DFT results

crystal; symmetry; system; method; valence band maximum below the vacuum level [eV]
N2 Sc1 Y1 (110); No. 141; 9.9 Å film; PBEsol; 3.14